DFT results

We ran transition-state theory on ωB97M-V//r2SCAN+rVV10 on the reaction O-H* + GaMe3 → O-GaMe2* + CH4 (first ligand exchange) on Ge(100)-(2×1) with one OH and one H per dimer, all OH on the same side of the dimer row (1.28 nm² cell) (remark: r2SCAN+rVV10 missed its lab check on barriers) and found that its log10 of the rate of crossing the barrier in s⁻¹ (from the gas at 1 Torr, per free site, 200 °C) is -1.2, its log10 of the rate of crossing the barrier in s⁻¹ (from the gas at 1 Torr, per free site, 300 °C) is -1.0, its log10 of the rate of crossing the barrier in s⁻¹ (from the gas at 1 Torr, per free site, 400 °C) is -0.9, its log10 of the rate constant of crossing the barrier in s⁻¹ (from the adsorbed state, 100 °C) is -2.2, its log10 of the rate constant of crossing the barrier in s⁻¹ (from the adsorbed state, 200 °C) is 1.0 and its log10 of the rate constant of crossing the barrier in s⁻¹ (from the adsorbed state, 300 °C) is 3.1.
When the ligand transfer F* + AlCl(CH3)2 → Cl* + AlF(CH3)2, which hands Cl to a top Si atom (originally bonded to 3 O and 1 F) on amorphous SiO2 with 4.1 F/nm² (1.45 nm² cell) is calculated with transition-state theory on ωB97M-V//r2SCAN+rVV10 (remark: r2SCAN+rVV10 missed its lab check on barriers; a higher saddle may lie on the way; one patch of a glass that a learned potential made; the products lie above the transition state), the log10 of the rate of crossing the barrier in s⁻¹ (from the gas at 1 Torr, per free site, 150 °C) is -4.0, the log10 of the rate of crossing the barrier in s⁻¹ (from the gas at 1 Torr, per free site, 250 °C) is -3.3, the log10 of the rate of crossing the barrier in s⁻¹ (from the gas at 1 Torr, per free site, 350 °C) is -2.7, the log10 of the rate constant of crossing the barrier in s⁻¹ (from the adsorbed state, 150 °C) is -1.1, the log10 of the rate constant of crossing the barrier in s⁻¹ (from the adsorbed state, 250 °C) is 1.4 and the log10 of the rate constant of crossing the barrier in s⁻¹ (from the adsorbed state, 350 °C) is 3.1.
We ran transition-state theory on r2SCAN+rVV10 on the etch step (*N)2(*NH)SiF + H2(g) → (*N)2SiHF···*NH2 (H2 adding across the Si-N back bond (to *NH)) on β-Si3N4(0001) with 6.0 NH2 and 6.0 NH per nm² (1.50 nm² cell) (remark: this method missed its lab check on barriers) and found that its log10 of the rate of crossing the barrier in s⁻¹ (from the gas at 1 Torr, per free site, 25 °C) is -41.0, its log10 of the rate of crossing the barrier in s⁻¹ (from the gas at 1 Torr, per free site, 250 °C) is -21.8 and its log10 of the rate of crossing the barrier in s⁻¹ (from the gas at 1 Torr, per free site, 600 °C) is -11.6.
We ran transition-state theory on r2SCAN+rVV10 on the ligand transfer F* + In(CH3)3 → CH3* + InF(CH3)2, which hands CH3 to a top Hf atom (originally bonded to 5 F and 3 O) on fluorinated m-HfO2(-111), F areal density 18.3 × 10¹⁴ cm⁻² (1.31 nm² cell) (remark: this method missed its lab check on barriers; a barrierless path may exist; a lower path may exist; the products lie above the transition state; the starting site has a lower form; the surface is metastable, as it has a lower form) and found that its log10 of the rate of crossing the barrier in s⁻¹ (from the gas at 1 Torr, per free site, 150 °C) is 0.4, its log10 of the rate of crossing the barrier in s⁻¹ (from the gas at 1 Torr, per free site, 250 °C) is 0.2, its log10 of the rate of crossing the barrier in s⁻¹ (from the gas at 1 Torr, per free site, 350 °C) is 0.1, its log10 of the rate constant of crossing the barrier in s⁻¹ (from the adsorbed state, 150 °C) is 5.3, its log10 of the rate constant of crossing the barrier in s⁻¹ (from the adsorbed state, 250 °C) is 6.4 and its log10 of the rate constant of crossing the barrier in s⁻¹ (from the adsorbed state, 350 °C) is 7.2.
When the etch step (*Si)2(*SiCl)Si• + CF4(g) → (*Si)2(*SiCl)SiF + CF3(g) (the dangling bond taking F from CF4) on dimerized Si(100)-(2×1) with one terminal Si-Cl bond per dimer atom (1.18 nm² cell) is calculated with transition-state theory on RPBE//r2SCAN+rVV10 (remark: r2SCAN+rVV10 missed its lab check on barriers; semilocal DFT tends to lower or remove radicals' barriers), the log10 of the rate of crossing the barrier in s⁻¹ (from the gas at 1 Torr, per free site, 25 °C) is -16.7, the log10 of the rate of crossing the barrier in s⁻¹ (from the gas at 1 Torr, per free site, 250 °C) is -8.0 and the log10 of the rate of crossing the barrier in s⁻¹ (from the gas at 1 Torr, per free site, 600 °C) is -3.1.
We ran transition-state theory on HSE06-D3(BJ)//r2SCAN+rVV10 on the etch step *NH + HBr(g) → Br (on 1 Al) + *NH-H (HBr splitting its H-Br bond) on AlN(10-10) surface with one terminal Al-F bond per top-layer Al and one terminal N-H bond per top-layer N (0.93 nm² cell) (remark: not checked against measurements) and found that its log10 of the rate of crossing the barrier in s⁻¹ (from the gas at 1 Torr, per free site, 25 °C) is -29.1, its log10 of the rate of crossing the barrier in s⁻¹ (from the gas at 1 Torr, per free site, 250 °C) is -15.7, its log10 of the rate of crossing the barrier in s⁻¹ (from the gas at 1 Torr, per free site, 600 °C) is -8.5, its log10 of the rate constant of crossing the barrier in s⁻¹ (from the adsorbed state, 25 °C) is -26.9, its log10 of the rate constant of crossing the barrier in s⁻¹ (from the adsorbed state, 250 °C) is -10.5 and its log10 of the rate constant of crossing the barrier in s⁻¹ (from the adsorbed state, 600 °C) is -1.8.
We ran transition-state theory on HSE06-D3(BJ)//r2SCAN+rVV10 with a ωB97M-V cluster correction on the etch step (*C)3SiH + CF3(g) → (*C)3Si• + CHF3(g) (CF3• taking H) on 4H-SiC(0001) with a single hydrogen atom chemisorbed on each first-layer Si atom (0.98 nm² cell) (remark: r2SCAN+rVV10 missed its lab check on barriers; on the hexagonally stacked one of this polytype's two terraces; semilocal DFT tends to lower or remove radicals' barriers) and found that its log10 of the rate of crossing the barrier in s⁻¹ (from the gas at 1 Torr, per free site, 25 °C) is 1.3, its log10 of the rate of crossing the barrier in s⁻¹ (from the gas at 1 Torr, per free site, 250 °C) is 1.8, its log10 of the rate of crossing the barrier in s⁻¹ (from the gas at 1 Torr, per free site, 600 °C) is 2.4, its log10 of the rate constant of crossing the barrier in s⁻¹ (from the adsorbed state, 25 °C) is 9.6 and its log10 of the rate constant of crossing the barrier in s⁻¹ (from the adsorbed state, 250 °C) is 10.8.
When the reaction O-SnMe3* + H2O → O-SnMe2(OH)* + CH4 (co-reactant's ligand exchange; following O-H* + SnMe4 → O-SnMe3* + CH4; the grafted Sn is bonded to one O of the surface) on amorphous InGaZnO4 with 6.9 OH/nm² (1.16 nm² cell) is calculated with transition-state theory on RPBE//r2SCAN+rVV10 (remark: r2SCAN+rVV10 missed its lab check on barriers; a lower path may exist; one patch of a glass that a learned potential made), the log10 of the rate of crossing the barrier in s⁻¹ (from the gas at 1 Torr, per free site, 100 °C) is -10.3, the log10 of the rate of crossing the barrier in s⁻¹ (from the gas at 1 Torr, per free site, 200 °C) is -7.8, the log10 of the rate of crossing the barrier in s⁻¹ (from the gas at 1 Torr, per free site, 300 °C) is -6.1 and the log10 of the rate of crossing the barrier in s⁻¹ (from the gas at 1 Torr, per free site, 400 °C) is -4.9.
When the reaction NH3(g) → NH2* + H* (dissociative adsorption; NH2 goes to the Si atom and H to the Ge atom) at the two atoms of one dimer (bare Si and bare Ge) on otherwise H-covered Si(001) with a (2×1) reconstruction (2.36 nm² cell) is calculated with transition-state theory on ωB97M-V//r2SCAN+rVV10 (remark: r2SCAN+rVV10 missed its lab check on barriers), the log10 of the rate of crossing the barrier in s⁻¹ (from the gas at 1 Torr, per free site, 600 °C) is 4.5, the log10 of the rate of crossing the barrier in s⁻¹ (from the gas at 1 Torr, per free site, 800 °C) is 4.2, the log10 of the rate of crossing the barrier in s⁻¹ (from the gas at 1 Torr, per free site, 1000 °C) is 4.0, the log10 of the rate constant of crossing the barrier in s⁻¹ (from the adsorbed state, 400 °C) is 5.1, the log10 of the rate constant of crossing the barrier in s⁻¹ (from the adsorbed state, 600 °C) is 6.9 and the log10 of the rate constant of crossing the barrier in s⁻¹ (from the adsorbed state, 800 °C) is 8.0.
When the etch step ClF3(g) → ClF2 (on 1 O) + F (on 1 Mo) (ClF3 breaking its Cl-F bond) on bare (010) face of alpha-phase MoO3 (1.29 nm² cell) is calculated with transition-state theory on ωB97M-V//r2SCAN+rVV10 (remark: not checked against measurements; the slab may be too thin), the log10 of the rate of crossing the barrier in s⁻¹ (from the gas at 1 Torr, per free site, 25 °C) is -8.7, the log10 of the rate of crossing the barrier in s⁻¹ (from the gas at 1 Torr, per free site, 250 °C) is -4.8, the log10 of the rate of crossing the barrier in s⁻¹ (from the gas at 1 Torr, per free site, 600 °C) is -2.6, the log10 of the rate constant of crossing the barrier in s⁻¹ (from the adsorbed state, 25 °C) is -2.4, the log10 of the rate constant of crossing the barrier in s⁻¹ (from the adsorbed state, 250 °C) is 3.4 and the log10 of the rate constant of crossing the barrier in s⁻¹ (from the adsorbed state, 600 °C) is 6.6.
We ran transition-state theory on r2SCAN+rVV10 on the reaction SiHCl3(g) → SiHCl2* + Cl* (dissociative adsorption) at the two atoms of one dimer (bare Si and bare Si) on otherwise H-covered Si(001)-2×1, with one As atom in the nearest like top site that isn't bonded to the site (no H on As, 2.36 nm² cell) (remark: this method missed its lab check on barriers) and found that its log10 of the rate of crossing the barrier in s⁻¹ (from the gas at 1 Torr, per free site, 400 °C) is 2.0, its log10 of the rate of crossing the barrier in s⁻¹ (from the gas at 1 Torr, per free site, 600 °C) is 1.9, its log10 of the rate of crossing the barrier in s⁻¹ (from the gas at 1 Torr, per free site, 800 °C) is 1.9, its log10 of the rate of crossing the barrier in s⁻¹ (from the gas at 1 Torr, per free site, 1000 °C) is 1.9, its log10 of the rate constant of crossing the barrier in s⁻¹ (from the adsorbed state, 400 °C) is 10.4 and its log10 of the rate constant of crossing the barrier in s⁻¹ (from the adsorbed state, 600 °C) is 10.7.
When the etch step Br2(g) → Br (on 1 O) + Br (on 1 Ti) (Br2 breaking its Br-Br bond) on bare anatase TiO2(101) (1.16 nm² cell) is calculated with transition-state theory on RPBE//r2SCAN+rVV10 (remark: not checked against measurements; a lower path may exist), the log10 of the rate of crossing the barrier in s⁻¹ (from the gas at 1 Torr, per free site, 25 °C) is -23.5, the log10 of the rate of crossing the barrier in s⁻¹ (from the gas at 1 Torr, per free site, 250 °C) is -12.5 and the log10 of the rate of crossing the barrier in s⁻¹ (from the gas at 1 Torr, per free site, 600 °C) is -6.4.
We ran transition-state theory on rev-vdW-DF2//r2SCAN+rVV10 on the ligand transfer F* + SiCl2(CH3)2 → Cl* + SiFCl(CH3)2, which hands Cl to a top Al atom (originally bonded to 5 F) on α-AlF3(01-12) at its fivefold site (1.92 nm² cell) (remark: r2SCAN+rVV10 missed its lab check on barriers; the products lie above the transition state) and found that its log10 of the rate of crossing the barrier in s⁻¹ (from the gas at 1 Torr, per free site, 250 °C) is 3.8, its log10 of the rate of crossing the barrier in s⁻¹ (from the gas at 1 Torr, per free site, 350 °C) is 3.2, its log10 of the rate constant of crossing the barrier in s⁻¹ (from the adsorbed state, 150 °C) is 7.7, its log10 of the rate constant of crossing the barrier in s⁻¹ (from the adsorbed state, 250 °C) is 8.5 and its log10 of the rate constant of crossing the barrier in s⁻¹ (from the adsorbed state, 350 °C) is 9.1.
When the reaction SiCl2(g) + H* → SiHCl2* (insertion in a surface bond) at a surface Sn atom next to Ge on H-covered Ge(001)-2×1 (2.56 nm² cell) is calculated with transition-state theory on r2SCAN+rVV10 (remark: not checked against measurements), the log10 of the rate of crossing the barrier in s⁻¹ (from the gas at 1 Torr, per free site, 300 °C) is 3.7, the log10 of the rate of crossing the barrier in s⁻¹ (from the gas at 1 Torr, per free site, 400 °C) is 3.4, the log10 of the rate of crossing the barrier in s⁻¹ (from the gas at 1 Torr, per free site, 500 °C) is 3.2, the log10 of the rate constant of crossing the barrier in s⁻¹ (from the adsorbed state, 300 °C) is 8.5, the log10 of the rate constant of crossing the barrier in s⁻¹ (from the adsorbed state, 400 °C) is 9.2 and the log10 of the rate constant of crossing the barrier in s⁻¹ (from the adsorbed state, 500 °C) is 9.6.
We ran transition-state theory on RPBE//r2SCAN+rVV10 on the reaction AsH3(g) + CH3* → AsH2* + CH4(g) (exchange with a surface group; the molecule's H atom bonds to the surface group's C atom, and the rest of the molecule stays on the surface) at a surface Ga atom on otherwise clean GaAs(111)A-2×2 (a neighbouring As bears H, 1.66 nm² cell) (remark: not checked against measurements) and found that its log10 of the rate of crossing the barrier in s⁻¹ (from the gas at 1 Torr, per free site, 400 °C) is -6.5, its log10 of the rate of crossing the barrier in s⁻¹ (from the gas at 1 Torr, per free site, 550 °C) is -4.9 and its log10 of the rate of crossing the barrier in s⁻¹ (from the gas at 1 Torr, per free site, 700 °C) is -3.8.
We ran transition-state theory on HSE06-D3(BJ)//r2SCAN+rVV10 on the reaction O-H* + GaMe3 → O-GaMe2* + CH4 (first ligand exchange) on hydroxylated rutile-SnO2(110) carrying 4.7 terminal OH nm⁻² and 4.7 bridging OH nm⁻² (1.29 nm² cell) (remark: r2SCAN+rVV10 missed its lab check on barriers; a higher saddle may lie on the way; sensitive to the slab's thickness) and found that its log10 of the rate of crossing the barrier in s⁻¹ (from the gas at 1 Torr, per free site, 200 °C) is 4.1, its log10 of the rate of crossing the barrier in s⁻¹ (from the gas at 1 Torr, per free site, 300 °C) is 3.4, its log10 of the rate of crossing the barrier in s⁻¹ (from the gas at 1 Torr, per free site, 400 °C) is 2.9, its log10 of the rate constant of crossing the barrier in s⁻¹ (from the adsorbed state, 100 °C) is 7.1, its log10 of the rate constant of crossing the barrier in s⁻¹ (from the adsorbed state, 200 °C) is 8.2 and its log10 of the rate constant of crossing the barrier in s⁻¹ (from the adsorbed state, 300 °C) is 9.0.
We ran transition-state theory on rev-vdW-DF2//r2SCAN+rVV10 on the etch step CF3I(g) → CF3 (on 1 O and 1 Zr) + I (on 2 Zr) (CF3I breaking its C-I bond) on bare monoclinic ZrO2(-111) (1.33 nm² cell) (remark: not checked against measurements) and found that its log10 of the rate of crossing the barrier in s⁻¹ (from the gas at 1 Torr, per free site, 25 °C) is -19.7, its log10 of the rate of crossing the barrier in s⁻¹ (from the gas at 1 Torr, per free site, 250 °C) is -10.9, its log10 of the rate of crossing the barrier in s⁻¹ (from the gas at 1 Torr, per free site, 600 °C) is -5.9, its log10 of the rate constant of crossing the barrier in s⁻¹ (from the adsorbed state, 25 °C) is -17.0, its log10 of the rate constant of crossing the barrier in s⁻¹ (from the adsorbed state, 250 °C) is -4.3 and its log10 of the rate constant of crossing the barrier in s⁻¹ (from the adsorbed state, 600 °C) is 2.4.